We ran WC on L10 MnPt and found that its net magnetic moment μ is 0.00 μB/atom. We ran r²SCAN on Co2RhAl in P4/mmm and found that its net magnetic moment μ is 0.97 μB/atom. When HfVF6 in Fm-3m (on the lattice of HfNbF6) is calculated with GGA-PBEsol, the net magnetic moment μ is 0.38 μB/atom. We ran r²SCAN+rVV10 on Fe5W3 in R32 and found that its net magnetic moment μ is 1.23 μB/atom.